First-principles data

At the HSE06-D3(BJ)//r2SCAN+rVV10 with a ωB97M-V cluster correction level, the etch step (*O)3SiF + H(g) → (*O)2SiF• + *OH (H• breaking the Si-O back bond, from the O side) on α-cristobalite SiO2(101) with 4.9 F per nm² (1.63 nm² cell) (remark: not checked against measurements) shows a pre-reaction adsorption energy (negative = favorable) of 0.00 eV and a reaction energy from separated reactants to product of 1.22 eV.